Relaxed structures from a DFT study of SiH3 adsorbed on Si-terminated Mo3Si(110) precovered with 17.7 Si per nm²

They can include metastable forms and reference structures, such as a clean host or a free molecule. Learned potentials proposed many of the starting structures, and made any amorphous part.

A slab (H3Mo48Si49), relaxed in rev-vdW-DF2 with the first 32 atoms held:
100
Lattice="11.9807 0 0 -3.9936 11.2955 0 0 0 25" pbc="T T F"
Si 5.99 0 6
Si 9.984 1.412 6
Si 1.997 2.824 6
Si 5.99 4.236 6
Si -1.997 5.648 6
Si 1.997 7.06 6
Si 5.99 8.472 6
Si -1.997 9.884 6
Mo 0.499 0.706 6.865
Mo 3.494 0.706 6.865
Mo -0.499 3.53 6.865
Mo 8.486 3.53 6.865
Mo 4.493 6.354 6.865
Mo 7.488 6.354 6.865
Mo 0.499 9.178 6.865
Mo 3.494 9.178 6.865
Mo 7.987 0.706 7.729
Mo 5.99 2.118 7.729
Mo 3.994 3.53 7.729
Mo 1.997 4.942 7.729
Mo 0 6.354 7.729
Mo -1.997 7.766 7.729
Mo 7.987 9.178 7.729
Mo 5.99 10.589 7.729
Mo 1.498 2.118 8.594
Mo 10.483 2.118 8.594
Mo 6.489 4.942 8.594
Mo 9.485 4.942 8.594
Mo 2.496 7.766 8.594
Mo 5.491 7.766 8.594
Mo -1.498 10.589 8.594
Mo 1.498 10.589 8.594
Si -0.011 4.223 9.448
Si 3.991 9.857 9.449
Si 0.004 0.011 9.465
Si 3.973 1.4 9.46
Si 8.002 2.846 9.465
Si 4.011 5.658 9.461
Si 7.97 7.041 9.473
Si 0.012 8.492 9.456
Mo 9.458 0.654 10.297
Mo 6.529 0.753 10.278
Mo 5.463 3.478 10.283
Mo 2.529 3.577 10.3
Mo 1.462 6.289 10.273
Mo -1.467 6.417 10.29
Mo -2.553 9.133 10.29
Mo 6.523 9.208 10.317
Mo 1.973 0.695 11.203
Mo 0.003 2.141 11.176
Mo 10.005 3.561 11.177
Mo 7.999 4.951 11.212
Mo 6 6.35 11.232
Mo 3.986 7.732 11.19
Mo 2.006 9.19 11.169
Mo 0.008 10.612 11.175
Mo -0.437 7.853 12.1
Mo 4.442 10.446 12.11
Mo 4.407 2.054 12.17
Mo 7.585 2.148 12.172
Mo 0.475 4.87 12.19
Mo 3.536 5.023 12.175
Mo 8.434 7.739 12.212
Mo 7.525 10.682 12.22
Si 1.879 7.009 12.609
Si 6.089 0.128 12.707
Si 9.93 1.287 12.724
Si 2.019 2.915 12.735
Si 5.908 4.093 12.712
Si -1.892 5.772 12.667
Si -1.987 9.766 12.659
Si 6.065 8.515 12.765
Si 0.747 9.639 13.477
Si 3.235 0.448 13.594
Si 0.575 1.144 13.631
Si -0.911 3.186 13.59
Si 7.272 5.869 13.593
Si 3.281 8.85 13.611
Si 8.674 3.794 13.671
Si 4.823 6.541 13.667
Si 8.058 0.579 14.334
Si 5.971 2.126 14.353
Si 3.862 3.536 14.398
Si 2.147 5.326 14.351
Si 5.946 10.445 14.354
Si 8.429 9.714 14.453
Si -1.688 6.395 14.909
Si -0.252 8.213 15.006
Si 8.081 7.482 15.091
Si 0.107 4.537 15.177
Si 1.736 2.517 15.322
Si 6.007 4.38 15.332
Si 2.052 7.574 15.265
Si 5.66 8.166 15.315
Si 1.937 11.155 15.288
Si -1.393 10.4 15.502
Si 2.925 7.63 17.46
H 3.966 6.582 17.67
H 3.439 8.978 17.839
H 1.733 7.3 18.308

A slab (H3Mo48Si49), relaxed in rev-vdW-DF2 with the first 32 atoms held:
100
Lattice="11.9807 0 0 -3.9936 11.2955 0 0 0 25" pbc="T T F"
Si 5.99 0 6
Si 9.984 1.412 6
Si 1.997 2.824 6
Si 5.99 4.236 6
Si -1.997 5.648 6
Si 1.997 7.06 6
Si 5.99 8.472 6
Si -1.997 9.884 6
Mo 0.499 0.706 6.865
Mo 3.494 0.706 6.865
Mo -0.499 3.53 6.865
Mo 8.486 3.53 6.865
Mo 4.493 6.354 6.865
Mo 7.488 6.354 6.865
Mo 0.499 9.178 6.865
Mo 3.494 9.178 6.865
Mo 7.987 0.706 7.729
Mo 5.99 2.118 7.729
Mo 3.994 3.53 7.729
Mo 1.997 4.942 7.729
Mo 0 6.354 7.729
Mo -1.997 7.766 7.729
Mo 7.987 9.178 7.729
Mo 5.99 10.589 7.729
Mo 1.498 2.118 8.594
Mo 10.483 2.118 8.594
Mo 6.489 4.942 8.594
Mo 9.485 4.942 8.594
Mo 2.496 7.766 8.594
Mo 5.491 7.766 8.594
Mo -1.498 10.589 8.594
Mo 1.498 10.589 8.594
Si -0.011 4.223 9.448
Si 3.991 9.857 9.449
Si 0.004 0.011 9.465
Si 3.973 1.401 9.46
Si 8.002 2.846 9.465
Si 4.011 5.658 9.461
Si 7.97 7.041 9.473
Si 0.012 8.492 9.456
Mo 9.458 0.654 10.297
Mo 6.529 0.754 10.278
Mo 5.463 3.479 10.284
Mo 2.529 3.577 10.3
Mo 1.462 6.289 10.273
Mo -1.467 6.417 10.29
Mo -2.553 9.133 10.29
Mo 6.523 9.208 10.317
Mo 1.972 0.695 11.203
Mo 0.003 2.141 11.176
Mo 10.005 3.562 11.177
Mo 7.999 4.951 11.213
Mo 6 6.35 11.232
Mo 3.986 7.732 11.19
Mo 2.006 9.19 11.169
Mo 0.007 10.612 11.175
Mo -0.437 7.854 12.099
Mo 4.442 10.446 12.11
Mo 4.407 2.054 12.17
Mo 7.585 2.148 12.172
Mo 0.475 4.871 12.191
Mo 3.536 5.024 12.176
Mo 8.434 7.739 12.212
Mo 7.525 10.682 12.22
Si 1.878 7.009 12.609
Si 6.089 0.128 12.707
Si 9.93 1.287 12.725
Si 2.019 2.915 12.735
Si 5.908 4.093 12.712
Si -1.892 5.773 12.668
Si -1.987 9.766 12.659
Si 6.065 8.514 12.765
Si 0.747 9.64 13.477
Si 3.236 0.448 13.594
Si 0.575 1.144 13.631
Si -0.912 3.187 13.591
Si 7.272 5.869 13.593
Si 3.281 8.85 13.61
Si 8.674 3.794 13.671
Si 4.823 6.541 13.667
Si 8.058 0.579 14.334
Si 5.971 2.127 14.353
Si 3.862 3.536 14.398
Si 2.149 5.33 14.353
Si 5.945 10.444 14.354
Si 8.429 9.714 14.453
Si -1.687 6.393 14.91
Si -0.253 8.213 15.004
Si 8.081 7.481 15.091
Si 0.109 4.537 15.176
Si 1.736 2.516 15.322
Si 6.007 4.38 15.332
Si 2.051 7.578 15.266
Si 5.661 8.164 15.315
Si 1.937 11.156 15.288
Si -1.393 10.4 15.502
Si 2.921 7.666 17.462
H 3.952 6.611 17.694
H 3.448 9.015 17.814
H 1.725 7.364 18.316

A slab (H3Mo48Si49), relaxed in rev-vdW-DF2 with the first 32 atoms held:
100
Lattice="11.9807 0 0 -3.9936 11.2955 0 0 0 25" pbc="T T F"
Si 5.99 0 6
Si 9.984 1.412 6
Si 1.997 2.824 6
Si 5.99 4.236 6
Si -1.997 5.648 6
Si 1.997 7.06 6
Si 5.99 8.472 6
Si -1.997 9.884 6
Mo 0.499 0.706 6.865
Mo 3.494 0.706 6.865
Mo -0.499 3.53 6.865
Mo 8.486 3.53 6.865
Mo 4.493 6.354 6.865
Mo 7.488 6.354 6.865
Mo 0.499 9.178 6.865
Mo 3.494 9.178 6.865
Mo 7.987 0.706 7.729
Mo 5.99 2.118 7.729
Mo 3.994 3.53 7.729
Mo 1.997 4.942 7.729
Mo 0 6.354 7.729
Mo -1.997 7.766 7.729
Mo 7.987 9.178 7.729
Mo 5.99 10.589 7.729
Mo 1.498 2.118 8.594
Mo 10.483 2.118 8.594
Mo 6.489 4.942 8.594
Mo 9.485 4.942 8.594
Mo 2.496 7.766 8.594
Mo 5.491 7.766 8.594
Mo -1.498 10.589 8.594
Mo 1.498 10.589 8.594
Si 3.989 9.857 9.447
Si 0.007 0.013 9.471
Si 3.972 1.397 9.46
Si 7.998 2.843 9.464
Si -0.004 4.225 9.458
Si 4.015 5.663 9.461
Si 7.968 7.043 9.471
Si 0.009 8.488 9.45
Mo 9.461 0.658 10.294
Mo 6.526 0.75 10.282
Mo 5.462 3.479 10.283
Mo 2.538 3.585 10.284
Mo 1.474 6.292 10.293
Mo -1.465 6.411 10.288
Mo -2.554 9.137 10.295
Mo 6.522 9.211 10.316
Mo 1.972 0.69 11.216
Mo 0.004 2.139 11.195
Mo 10.001 3.549 11.169
Mo 7.997 4.946 11.202
Mo 5.996 6.346 11.229
Mo 3.982 7.731 11.187
Mo 1.994 9.181 11.156
Mo -0.002 10.597 11.172
Mo -0.462 7.834 12.099
Mo 4.443 10.449 12.101
Mo 4.42 2.045 12.168
Mo 7.585 2.147 12.174
Mo 0.486 4.87 12.212
Mo 3.535 5.029 12.203
Mo 8.429 7.745 12.207
Mo 7.519 10.686 12.226
Si 6.084 0.109 12.712
Si 9.927 1.292 12.731
Si 2.058 2.924 12.668
Si 5.918 4.093 12.71
Si -1.904 5.749 12.656
Si 1.868 7.051 12.66
Si -1.984 9.757 12.688
Si 6.054 8.517 12.752
Si 0.761 9.586 13.472
Si 3.253 0.434 13.579
Si 0.579 1.147 13.65
Si -0.935 3.211 13.595
Si 7.28 5.877 13.591
Si 3.277 8.872 13.572
Si 8.665 3.798 13.679
Si 4.836 6.552 13.665
Si 8.051 0.587 14.333
Si 5.959 2.119 14.353
Si 3.874 3.572 14.388
Si 2.203 5.48 14.404
Si 8.374 9.691 14.435
Si 5.909 10.414 14.361
Si -1.656 6.54 14.827
Si 0.117 4.663 15.106
Si 8.08 7.475 15.11
Si -0.142 8.262 15.131
Si 1.65 2.746 15.198
Si 6.028 4.368 15.329
Si 1.936 11.148 15.288
Si 5.625 8.124 15.362
Si -1.455 10.363 15.424
Si 2.283 7.721 15.472
Si 2.11 1.975 17.381
H 3.455 1.349 17.526
H 1.038 1.063 17.878
H 2.076 3.248 18.175
